DFT results

orthorhombic Y2Co2Se5 in Imm2 | r2SCAN+rVV10 | largest atomic moment 2.27 μB | magnetisation 0.00 T | lead of parallel spins over the best other order -170 meV per magnetic atom